Simulation summary

rev-vdW-DF2 predicts that Cu(CH3C(O)CHC(CH2)O) adsorbed on Cu(111) has a shortest bond from adsorbate Cu to surface Cu of 2.34 Å, a shortest bond from adsorbate C to surface Cu of 2.08 Å, a shortest bond from adsorbate O to surface Cu of 2.12 Å, a longest C-C bond length within the adsorbate of 1.51 Å, a longest Cu-O bond length within the adsorbate of 2.13 Å and a longest C-O bond length within the adsorbate of 1.31 Å.